## Be$_{2}$Zn$_{3}$Se$_{2}$Te$_{3}$ (R3m, #160)
DFT (PBEsol) results
electron effective mass: 0.15 m_e

## Ni$_{2}$CoIn$_{2}$ (P3m1, #156)
r2SCAN meta-GGA results
remark: doubtful: it includes the strain energy of another functional's geometry
heat of formation: 0.03 eV/atom

## ScTaMoIr (F$\bar{4}$3m, #216)
PET-OMat-S (machine-learned potential) results
polycrystalline longitudinal elastic wave velocity v$_{l}$: 4.885 km s⁻¹
polycrystalline shear wave velocity: 2.530 km s⁻¹
elastic-constant Debye temperature T$_{D}$: 329.8 K

## Sc$_{2}$IrNi$_{2}$Pt (C2/c, #15)
HSE06 hybrid DFT results
DOS within ~0.4 eV of E$_{F}$: 0.597 states/eV per atom